DFT results

[PBEsol] Co5NiGa6 (010) surface in Cmmm, film 6.0 angstroms in thickness: total magnetic moment per atom = 0.00 μB/atom
[BEEF-vdW] Zr2VTe4 in C2/m, (110) surface, 11.2 Å film: total magnetic moment per atom = 0.38 μB/atom
[BEEF-vdW] Fe2Co3, slab model of the (0001) surface, around 10 Å thick, {111} surface in the parent cubic setting (remark: not the ground state): total magnetic moment per atom = 2.03 μB/atom
[HISS] MnNi2S6 in C2/m: total magnetic moment per atom = 0.33 μB/atom